Calculated properties

- monoclinic Ta₃Co₈Al (C2/m): DFT-PBE mean atomic volume 12.3 Å³/atom
- monoclinic BiSbSeTe₂ (C2/m), freestanding sheet, 2-layer: PBE+D3 E_vac − E_VBM 4.92 eV
- Nb2CO2Se (P21), (100) surface, 16.3 Å film: DFT-PBEsol calculated VBM–CBM gap 0.63 eV
- orthorhombic AuAl (Pnma): DFT-PBEsol mean atomic volume 17.1 Å³/atom
- cubic perovskite YAlO₃: DFT (LDA) calculated VBM–CBM gap 2.74 eV
- trigonal Hf₄Al₂CN (P3̄m1), neutral B in an interstitial position (Bᵢ), simulation box of 32 atoms: DFT-PBE electronic DOS in a window of about ±0.4 eV centered on the Fermi energy 0.352 states/eV per atom
- tetragonal ordered Sn₀.₁Si₀.₄Ge₀.₅ (I4̄): DFT-PBEsol cell length a 8.940 Å, length of lattice vector c 5.662 Å
- B₆C₃SeS₂, freestanding sheet: r²SCAN+rVV10 (remark: doubtful) E_vac − E_VBM 4.82 eV
- beta-Si₃N₄, neutral N vacancy defect (Vac(N)) (site 1 of 2), simulation box of 28 atoms: HSEsol calculated largest energy gap near the Fermi level 3.103 eV, calculated energy gap between occupied and unoccupied states 0.000 eV, net μ_spin per cell 1 Bohr magnetons, max. atomic spin moment m_s 0.108 Bohr magnetons; vs experiment: undoped Si3N4 (amorphous): band gap 5.0 eV (298 K)
- trigonal ordered CdSe₀.₅Te₀.₅ (P3m1), (112̄0)-oriented surface, thickness t = 8.9 Å: DFT-PBEsol surface energy γ 0.23 J/m2
- orthorhombic InAl₂Sb₃ (Imm2), (010)-oriented surface, thickness t = 20.2 Å: DFT (r2SCAN) electron affinity χ 4.09 eV
- hexagonal LaNiSnH₂ (P6₃/mmc): DFT-PBEsol electronic DOS in a window of about ±0.2 eV centered on the Fermi energy 0.381 states/eV per atom
- triclinic In₅AlPAs₅ (P1): DFT-PBEsol calculated energy gap between occupied and unoccupied states 0.059 eV
- monoclinic ordered SnS₀.₂₅Se₁.₇₅ (Pm): r²SCAN+D3(BJ) cell length a 6.587 Å, lattice constant b 3.807 Å, length of lattice vector c 12.39 Å
- monoclinic ordered MgGe₀.₅Si₀.₅N₂ (P2₁): DFT-PBEsol average high-frequency dielectric constant 4.727, n_avg (long-wavelength limit, mean over directions) 2.174
- tetragonal Ru₂Al₃ (I4/mmm), Ge at the Al position (Ge(Al)) (next to 9 Al and 5 Ru), sublattice concentration 1/15: DFT-PBEsol substitution energy E_sub 0.33 eV